Calculated properties

r2SCAN gives Pd5PtAs [P4/mmm] a C11 of 233 GPa, a C12 of 161 GPa, a C13 of 148 GPa, a C33 of 244 GPa, a C44 of 61.6 GPa and a C66 of 82.0 GPa.